{"formula": "Be1 S1 Te1 Zn1", "sg": "Cm, #8", "case": "(010) face, 5.8 Å thick", "xc": "HSE06@PBE", "electron affinity χ [eV]": 3.77}
{"formula": "SnSe2", "sg": "I-42d", "case": "(110) surface, 13.4 Å film", "xc": "PBE", "electron affinity χ [eV]": 4.94, "observed": "SnSe2 (P-3m1): electron affinity 5.18 eV (n-type)"}
{"formula": "As1 P1 Si1 Zn1", "sg": "Cc, #9", "case": "(010) face, 7.7 Å thick", "xc": "AM05", "electron affinity χ [eV]": 4.39}
{"formula": "ferroelectric orthorhombic ZrO2", "case": "(100) face, 10.6 Å thick", "xc": "PBE", "electron affinity χ [eV]": 3.33, "observed": "ZrO2 (phase not stated): electron affinity 2.07 eV"}
{"formula": "C2 Ge1 Sn1", "case": "neutral vacancy on the carbon sublattice (next to 2 Ge and 1 Sn) in a sheet, 32-atom supercell", "xc": "PBE+D3(BJ)", "electron affinity χ [eV]": 3.85}
{"formula": "Mo1 S1 Se1", "sg": "P63mc, #186", "case": "2D sheet, 3L", "xc": "r2SCAN", "remark": "doubtful", "electron affinity χ [eV]": 3.69}
{"formula": "Ge1 O4 Si1", "sg": "Cmmm, #65", "case": "(010) face, 12.3 Å thick", "xc": "PBE", "electron affinity χ [eV]": 5.39}
{"formula": "zincblende SiGe", "sg": "F-43m, #216", "case": "(110) face, 7.9 Å slab, dangling bonds saturated with H", "xc": "LDA", "electron affinity χ [eV]": 3.16}
{"formula": "In2 P1 Sb1", "sg": "R3m, #160", "case": "(11-20) face, 4.4 Å thick", "xc": "PBE", "electron affinity χ [eV]": 3.64}
{"formula": "Br1 K1 O3", "case": "film with its surfaces parallel to the (11-20) planes, ~12 Å thick", "xc": "PBEsol", "electron affinity χ [eV]": 2.52}
{"formula": "S2 Ti1", "sg": "I-42d, #122", "case": "(110) face, 5.7 Å thick", "xc": "PBE", "remark": "doubtful: the cells may differ in a second way, such as a distortion that only some of them made, so their differences needn't come from the stated change", "electron affinity χ [eV]": 5.32}
{"formula": "Al2 S1 Se1", "case": "2D sheet", "xc": "PBEsol", "electron affinity χ [eV]": 4.07}